DFT results

At the HSE06 level, YScAlN3 (C2/c) (remark: doubtful: it includes the strain energy of another functional's geometry) shows an energy of mixing from Sc2AlN3 and Y2AlN3 in the Immm structure of 36.25 meV/atom.